DFT results

Crystal; Symmetry; System; Functional; Remark; Result
scission of chemisorbed CH₃CHC into adsorbed CH₂CHC and adsorbed H on CsCl-type RuSi(110) with Ru/Si termination; -; -; rev-vdW-DF2; -; "C-H bond length in the transition state (breaking bond) 1.73 angstrom; transition-state imaginary-mode wavenumber with immobile slab atoms, sign dropped 777 cm⁻¹; total net Bader charge of the adsorbed species in the TS geometry -1.08 e; ZPE correction to the forward barrier -0.20 eV"
atomic Cl adsorbed on Ni/Si-terminated NiSi(111) precovered with 1.9 (Cp) per nm²; -; 1.54 nm² cell; rev-vdW-DF2; -; "total net Bader charge summed over the adsorbate atoms -0.76 e; work function shift upon adsorption 0.15 eV; highest-frequency harmonic mode of the adsorbate 290 cm⁻¹"
the gas-phase dissociative electron attachment e⁻ + V(SiH3)3 → V(SiH3)2 + SiH3⁻; -; -; r2SCAN-D4//ωB97X-D3(BJ); not checked against measurements; thermochemical onset at 0 K 0.38 eV
amorphous indium gallium zinc oxide with an atomic ratio of In:Ga:Zn = 4:1:1; -; O atom (bonded to 1 In, 1 Ga and 1 Zn at 1.83 to 2.14 Å), defect-free, melt-quenched sample 4; r2SCAN with semicore states; "such values missed their lab check; a learned potential made the glass"; oxygen-17 quadrupolar coupling C_Q 4.90 MHz
silicon dangling bond backed by two Si and one Ge near the interface of HfO₂/SiO₂ on Si₀.₇₅Ge₀.₂₅(001) biaxially strained to Si; -; 0.4 Å into the Si0.75Ge0.25 from interface 1, the upper (001) face of Si0.75Ge0.25 against SiO2, total charge +1, reaction: Si-H + H on an anion → bare Si + H2; HSE; "one path at one site in one model; the reactants have a lower arrangement; this method missed its lab check"; E(initial) − E(neutral DB) − E(H₂, gas) − E(hole at Si₀.₇₅Ge₀.₂₅ VBM) -0.25 eV
single missing O atom in a stack of amorphous HfO₂ between two TiN(111) electrodes with 5.2 further O atoms per nm²; -; site in the amorphous HfO₂ film with 4 Hf bonds, 9.4 Å from the electrode's outermost plane at interface 1, 8.6×10¹³ cm⁻²; HSE; "one site in one model; includes a wider rearrangement of the stack; includes a false magnetism of the electrode; far spins add noise; not checked against measurements"; "formation energy at the Fermi energy of the electrode, using the O₂ molecule as the chemical potential reference 4.05 eV; ΔE(O at this site → O interstitial inside the metal electrode), negative if downhill 5.04 eV; E_scav(O), this site → pre-existing V_N in the electrode (negative = exothermic) -0.36 eV; interface segregation energy of O from this site, nearer interface (negative if favourable) -1.50 eV"
excess Ge atom in non-crystalline SiO₂; -; charge q = 0, average of all cells; r²SCAN; "not checked against measurements; a learned potential made the glass; an electronic state is unsure"; energy barrier to migrate 10 Å from the most stable site 1.96 eV
underdense amorphous InGaZnO₄ of density 5.53 g/cm³; -; "In atom (neighbours O at 2.05, 2.07, 2.13, 2.13 and 2.17 Å; nearest metal Ga at 2.94 Å; 2.67 Å from the defect) at interstitial H (charge +1; as a hydroxyl; nearest metals In at 2.6 Å, In at 2.7 Å, Zn at 2.8 Å, Zn at 3.0 Å and In at 3.1 Å)"; HSE06 ΔSCF on r2SCAN geometries; "not checked against measurements; a learned potential made the glass; without the cell's charged background, about 0.2 eV higher per unit of positive charge"; ΔBE(In 3d) relative to the In mean in the defect-free film 0.29 eV
Re on W's site beside O on Se's site in free-standing monolayer 2H-WSe2; -; -; dielectric-dependent range-separated hybrid r2SCAN; -; "highest accessible stable charge state q 1 e; smallest stable q (signed) -1 e"
alpha-quartz SiO₂; -; complex of boron substituting for silicon and nitrogen substituting for oxygen, charge 0, spin 1, about C1 symmetry, nucleus: Si with 3 O at 1.59 to 1.60 Å and 1 N at 1.78 Å, 1.78 Å from the atom with the most spin; HSE; "the ground state is unsure; HSE06, which gave the structure, may spread the hole too far; the isotropic part lacks core polarization"; "weakest principal silicon-29 hyperfine coupling 23.9 MHz; ²⁹Si A-tensor principal component of second-largest magnitude 26.1 MHz; largest-magnitude principal value of the ²⁹Si hyperfine tensor 26.4 MHz"
RuAl; Pm-3m; Si on Al's site at the antiphase boundary on (112), with a shift of 1/2[11-1], after sliding sideways from the ideal structure; r²SCAN; not checked against measurements; "E_seg at the site nearest the fault plane, negative for binding 0.263 eV; E_seg at the most stable site near the fault, negative for binding 0.209 eV"
*Al(CH₃)Cl → *Al(CH₃) + *Cl over Mo(111); -; -; harmonic transition-state theory on rev-vdW-DF2; this method missed its lab check on barriers; "log10 of the forward rate constant in s⁻¹ at 200 °C 10.6; log10 of the forward rate constant in s⁻¹ at 300 °C 11.0; log10 of the forward rate constant in s⁻¹ at 400 °C 11.3; log10 of the reverse rate coefficient in s⁻¹ per surface site at 300 °C, for unit coverages of the reacting species 8.7"
the aqueous cleavage of the Si-N bond of Si(OH)3-N(SiH3)2 (a cluster model of silicon nitride) by OH⁻ with N(CH3)4⁺; -; 3 further explicit waters, etchant at 1 mol/L, its parts already together, associative path; LC-ωPBE-D3(BJ)/SMD//B3LYP-D4; "this method missed its lab check; ωB97M-V's Si-N barriers are far below those from measured etch rates"; "Gibbs free energy barrier at 25 °C (largest rise from the reactants or any preceding minimum) 67.7 kJ mol⁻¹; decadic logarithm of the Eyring–Polanyi rate per bond in s⁻¹ at 25 °C with the pre-formed etchant complex at 1 mol dm⁻³ 0.9"
wurtzite AlN; -; interstitial nickel diffusion, path: the lowest for long-range travel within one plane, charge 0; HSE; not checked against measurements; "diffusion barrier 0.93 eV; migration volume ΔVm = ∂Em/∂P 1.1 Å^3; slope of migration energy vs. tensile biaxial strain in the (001) plane -5 meV/%; lower limit over orientations of the slope of hopping barrier versus tensile strain, uniaxial loading along [100] -24 meV/%; max. dE_m/dε over orientations (uniaxial stress ∥ [100], tensile ε > 0) 18 meV/%"
gaseous GaOCl⁺; -; doublet, cation of: chlorooxogallium; ωB97X-D3(BJ); -; ZPVE 0.098 eV
hydroxylated m-ZrO₂(1̄11) with 4.5 bridging OH/nm²; -; "reaction MoCl5 → MoCl4* + Cl* at a full inhibitor layer of aniline (bound by aniline + OH* → C6H6N* + H2O; 2.3 per nm²), 1.33 nm² of surface per supercell"; HSE06-D3(BJ)//r2SCAN+rVV10; "not checked against measurements; an unconfirmed saddle; other bonds change too"; "transition-state level, with the zero of energy at the separated reactants -2.25 eV; activation barrier from the adsorbed state 0.43 eV; change in transition-state energy due to the inhibitor (inhibited − uninhibited, most favorable site on each) 1.17 eV"